{"compound": "NbVC₂", "space_group": "P4/mmm", "system": "periodic 1/1 multilayer", "method": "hybrid DFT (HSE06)", "ΔEf [eV per atom]": -0.54}
{"compound": "Ta₂NbMo₃", "space_group": "C2/m", "method": "PET-MAD-S 1.6 (machine-learned potential)", "ΔEf [eV per atom]": -0.09}
{"compound": "LaAuAlGa₂", "space_group": "Imm2", "method": "DFT (PBEsol)", "ΔEf [eV per atom]": -0.71}
{"compound": "Sr6SnSiO2", "space_group": "P4/mmm", "system": "1 + 1 superlattice", "method": "hybrid DFT (HSE06)", "ΔEf [eV per atom]": -1.45}
{"compound": "anti-ThCr2Si2-type Gd₂BiO₂", "method": "hybrid DFT (HSE06)", "ΔEf [eV per atom]": -2.74}
{"compound": "ordered TiI₂.₅Br₀.₅", "space_group": "Amm2", "method": "rev-vdW-DF2", "ΔEf [eV per atom]": -1.21}
{"compound": "Sr₂CuO₃", "space_group": "Immm", "method": "DFT (PBEsol)", "ΔEf [eV per atom]": -2.17}
{"compound": "HfPdRuCu", "space_group": "P4/mmm", "system": "periodic 1/1 multilayer", "method": "PET-OMAD-S (machine-learned potential)", "ΔEf [eV per atom]": -0.50}
{"compound": "LaPdGaN", "space_group": "P4/nmm", "method": "WC", "remark": "doubtful: it includes the strain energy of another functional's geometry", "ΔEf [eV per atom]": -0.98}
{"compound": "ordered Ta₀.₅Nb₀.₅S₂", "space_group": "R3m", "system": "periodic 1/1 multilayer", "method": "r2SCAN+D3(BJ)", "ΔEf [eV per atom]": -1.27}
{"compound": "Mo₂CoCu", "space_group": "Pmm2", "method": "RPA@r2SCAN", "ΔEf [eV per atom]": 0.19}
{"compound": "ordered Zr₀.₅Ti₀.₅Te₂", "space_group": "C2/m", "method": "OFR2", "remark": "doubtful: it includes the strain energy of another functional's geometry", "ΔEf [eV per atom]": -0.87}